Within r2SCAN+U, tetragonal calcium iron technetium oxide (CaFeTc2O6) (space group P4_2/nmc, no. 137) is found to have a maximum atomic magnetic moment μ_max of 3.41 Bohr magnetons, a magnetisation μ_0M of 0.00 T and an energetic preference for ferromagnetism over the lowest-lying alternative ordering of -163 meV per magnetic atom.

Within r2SCAN+rVV10, Mn5Br6Cl6 (space group P1) is found to have a maximum atomic magnetic moment μ_max of 4.38 Bohr magnetons, a magnetisation μ_0M of 0.63 T and an energetic preference for ferromagnetism over the lowest-lying alternative ordering of 0.0 meV per magnetic atom.